{"compound": "TiGeTe4", "space_group": "Cmc21", "method": "r2SCAN+rVV10", "formation energy [eV/atom]": -0.43}
{"compound": "ordered Mg₀.₈Cd₀.₂S", "space_group": "I4/m", "system": "(001) face, atoms: as cut", "method": "DFT-r2SCAN", "ionization energy (IE) calculated with a semilocal XC functional [eV]": 4.92, "electron affinity χ from a semilocal functional [eV]": 2.37}
{"compound": "Sr₂PtO₄", "space_group": "Pbca", "method": "DFT-HSE06", "calculated smallest direct gap [eV]": 2.04, "calculated band gap with SOC [eV]": 1.92}
{"compound": "Mo₁₂FeSi₃", "space_group": "Pmmm", "method": "DFT-r2SCAN", "density [g/cc]": 9.16, "decomposition energy (negative if stable) [meV/atom]": 16, "cohesive energy (E_coh) [eV/atom]": 5.62, "electronic DOS g(EF) [per eV per atom]": 0.49}
{"compound": "InTe", "space_group": "P63/mmc", "system": "elements: metals", "method": "r2SCAN+rVV10", "ΔE for the lowest-energy site swap of two unlike atoms [eV]": 3.09}
{"compound": "RbSc2Hf2N5", "space_group": "R-3m", "method": "DFT-r2SCAN", "bulk modulus B0 [GPa]": 163}
{"compound": "Th₂CSe", "space_group": "R3̄m", "method": "r2SCAN+rVV10", "formation energy [eV/atom]": -1.28}
{"compound": "lithium sulfate", "space_group": "Fd3̄m", "lab value": "Li2SO4 (fcc, Fm-3m): bulk modulus 19.7 GPa (single crystal, 920 K, calculated from measured elastic constants, Brillouin scattering)", "method": "DFT-r2SCAN", "bulk modulus B0 [GPa]": 84}